First-principles data

compound	symmetry	theory	result
bismuth nickel neptunium oxide BiNiNpO$_{6}$	P$\bar{3}$1c, no. 163	r²SCAN+U	mean atomic spin moment of nickel including its induced spin density 2 μB
Y2Co2B2CN	P4mm	r²SCAN	mean atomic spin moment of cobalt including its induced spin density 0.44 μB
C$_{26}$H$_{20}$Mn$_{2}$N$_{4}$O$_{12}$P$_{2}$	P$\bar{1}$, no. 2	r²SCAN+rVV10	mean atomic spin moment of manganese including its induced spin density 5 μB
tetragonal H5K2Mn	P4/mmm	r²SCAN	mean atomic spin moment of manganese including its induced spin density 3.74 μB
Ag2CoCl4	I-42m	r²SCAN+U+rVV10	mean atomic spin moment of cobalt including its induced spin density 3 μB
CaFeO3	Imma	r²SCAN	mean atomic spin moment of iron including its induced spin density 3.91 μB
MnTiMoO6	P42nm	r²SCAN	mean atomic spin moment of manganese including its induced spin density 4.21 μB; mean atomic spin moment of molybdenum including its induced spin density 0.77 μB
iron molybdenum silicide Fe$_{2}$MoSi	P4/mmm, no. 123	r²SCAN	mean atomic spin moment of iron including its induced spin density 2.11 μB
Na4Cr3VO8	R-3m	r²SCAN	mean atomic spin moment of chromium including its induced spin density 2.92 μB; mean atomic spin moment of vanadium including its induced spin density 1.91 μB
TlBi2FeO6	P21/c	r²SCAN	mean atomic spin moment of iron including its induced spin density 4.91 μB
Ni2GeO4	Fd-3m	r²SCAN+U	mean atomic spin moment of nickel including its induced spin density 2 μB
NiRhO2	R-3m	r²SCAN	mean atomic spin moment of nickel including its induced spin density 1.2 μB; mean atomic spin moment of rhodium including its induced spin density 0.97 μB